Calculated properties

According to ωB97M-V/SMD//B3LYP-D4, the intermediate in aqueous HO₂⁻ oxidation of the Si-Si bond in the Si(SiH₃)(OH)₂-SiH₃ silicon cluster model (2 further explicit waters, etchant at 1 mol/L, multistep oxidation; at this point: adduct) has a bond order (Wiberg) of the Si–Si linkage to the departing fragment of 0.89, an intrinsic atomic orbital partial charge on the central silicon atom of 1.12 e and an IAO charge q(Si) of the leaving atom of 0.28 e.